Computed values

alpha-cristobalite SiO2 (101) surface carrying 4.9 × 10¹⁴ single silanols/cm², band of the O-H stretch of weakly hydrogen-bonded OH bonded to Si (one mode per cell) at the reacting site after the step O-HfCl3* + N2H4 → O-HfCl2(NHNH2)* + HCl (earlier: HfCl4 binds at O-H and loses Cl as HCl), 1.6 nm² cell by PBEsol (remark: not checked against measurements; the product may have lower forms; rough, from few k-points) → infrared intensity (per cell, summed over both in-plane directions) 260 km/mol
amorphous Si3N4 with 4.3 F and 4.3 NH per nm², band of the N-H stretch of hydrogen-bonded NH bonded to two Si (one mode per cell), 1.2 nm² cell by PBEsol (remark: not checked against measurements; one small patch, and a learned potential made the glass) → infrared intensity (per cell, field normal to the surface) 12 km/mol
HfO2(-111) (monoclinic, hydroxylated, terminal OH 2.3/nm², bridging OH 2.3/nm²), band of the bend of OH bonded to Hf (mixed with the torsion of OH bonded to Hf; the lower in wavenumber of 2 such; one mode per cell) at the reacting site after the step Mo(CO)6 → Mo(CO)5* + CO, 1.3 nm² cell by PBEsol (remark: not checked against measurements; the product may have lower forms; less sure, as it couples to atoms that were held) → infrared intensity (per cell, field normal to the surface) 6.3 km/mol
clean Si(111)-2×2 with adatoms, band of the Si-P stretch of PH2 bonded to Si (mixed with the motion of the slab's own bonds; one mode per cell) at the reacting site after the step PH3(g) → PH2* + H* (at an adatom and the nearest rest atom (bare Si and bare Si)), 1.5 nm² cell by PBEsol (remark: not checked against measurements; the product may have lower forms) → infrared intensity (per cell, field normal to the surface) 1.2 km/mol
otherwise pristine 2×1-reconstructed germanium (001) surface, band of the Ge-H stretch of GeH bonded to three Ge (one mode per cell) at the reacting site before the step I* + H* → HI(g) (at facing atoms of two dimer rows (Ge-I and Ge-H)), 2.6 nm² cell by PBEsol (remark: not checked against measurements) → infrared intensity (per cell, field normal to the surface) 12 km/mol
hydroxylated m-ZrO2(-111) with 4.5 bridging OH/nm², band of the bend of OH bonded to two Zr (the lower in wavenumber of 2 such; 2 modes per cell) at the reacting site after the step O-H* + HfCl4 → O-HfCl3* + HCl, 1.3 nm² cell by r²SCAN+rVV10 (remark: not checked against measurements; the product may have lower forms) → infrared intensity (per cell, field normal to the surface) 15 km/mol
bare Ru(0001) surface, band of the rock of NH2 bonded to two Ru (one mode per cell) at the reacting site after the step NH3 → NH2* + H* (NH3 dissociates at a bond to H), 1.0 nm² cell by rev-vdW-DF2 (remark: not checked against measurements; the product may have lower forms) → infrared intensity (per cell, field normal to the surface) 0.0 km/mol
hydroxylated MgO(111), with 13.1 bridging OH per nm², band of the O-H stretch of hydrogen-bonded OH bonded to three Mg (2 modes per cell) at the reacting site after the step O-H* + MoO2Cl2 → O-MoO2Cl* + HCl, 0.9 nm² cell by PBEsol (remark: not checked against measurements; the product may have lower forms) → infrared intensity (per cell, field normal to the surface) 42 km/mol
hydroxyl-covered (0001) face of alpha-Al2O3 with 15.3 bridged OH groups/nm², band of the bend of OH bonded to two Al (mixed with the bend of OH bonded to two Al and Hf; the 2nd highest in wavenumber of 3 such; one mode per cell) at the reacting site after the step O-H* + Hf(OMe)4 → O-Hf(OMe)3* + MeOH, 1.4 nm² cell by r²SCAN+rVV10 (remark: not checked against measurements; the product may have lower forms) → infrared intensity (per cell, field normal to the surface) 0.1 km/mol
hydroxylated wurtzite ZnO(0001) slab carrying 5.6 bridging OH groups per square nanometer, band of the bend of OH bonded to Mo and Zn (the higher in wavenumber of 2 such; one mode per cell) at the reacting site after the step O-H* + MoO2Cl2 → O-MoO2Cl* + HCl, 1.1 nm² cell by PBEsol (remark: not checked against measurements; the slab has an unscreened polarization field; the product may have lower forms) → infrared intensity (per cell, field normal to the surface) 19 km/mol
H-passivated Si0.5Ge0.5(100)-2×1 surface with one H atom per dimer atom, band of the symmetric C-H stretch of CH3 bonded to Si (3 modes per cell) at the reacting site after the step Si-H* + SiMe3(NMe2) → Si-SiMe3* + HNMe2, 1.2 nm² cell by PBEsol (remark: not checked against measurements; one random arrangement of the alloy; the product may have lower forms; rough, from few k-points) → infrared intensity (per cell, summed over both in-plane directions) 6.6 km/mol
4H-SiC(0001) with 1 ML of H atop the surface Si atoms, band of the bend of SiH bonded to three C (10 modes per cell) at the reacting site before the step Si-H* + HfCl4 → Si-HfCl3* + HCl, 1.0 nm² cell by r²SCAN+rVV10 (remark: not checked against measurements) → infrared intensity (per cell, field normal to the surface) 0.0 km/mol